First-principles data

DFT-r2SCAN gives VSb4 (C2/c) (remark: doubtful: it relaxed to a cell whose proportions differ from the given one's by over 8%) a net moment of 0.58 μB per atom.
DFT-r2SCAN predicts that La2CrMoO8 (C2) (+3% uniaxial strain along [001], other dimensions held) has a net moment of 0.17 μB per atom.
DFT-PBEsol predicts that FeIr5 (Cmmm) (+2.4% uniaxial strain along [100]) has a net moment of 0.00 μB per atom.
DFT-r2SCAN gives Sm3CoSn (Pm-3m) (on the lattice of La3CoSn) (remark: doubtful) a net moment of 3.40 μB per atom.
DFT-PBEsol predicts that Sr2Fe2OS2F2 (I4/mmm) has a net moment of 0.76 μB per atom.
DFT-HSE06 gives TiNi2Si2 (P4/mbm) (on the lattice of MoNi2Si2) (remark: doubtful) a net moment of 0.07 μB per atom.
DFT-r2SCAN predicts that Zr4WCr (P4/mmm) has a net moment of 0.43 μB per atom.
DFT-r2SCAN predicts that ZrCuAl (Imma) (remark: doubtful) has a net moment of 0.34 μB per atom.
DFT-PBEsol gives LaMn2Ge2N (Cmmm) (-1% biaxial strain in the (001) plane) a net moment of 0.00 μB per atom.
DFT-r2SCAN predicts that Sc2CoIn (P4/mmm) (-1.5% biaxial strain in the (100) plane) has a net moment of 0.24 μB per atom.
WC predicts that L12 TiCo3 (-2.4% biaxial strain in the (110) plane) has a net moment of 0.17 μB per atom.
DFT-HSE06 predicts that Ni4SnSiO8 (F-43m) (at 2 GPa) has a net moment of 0.57 μB per atom.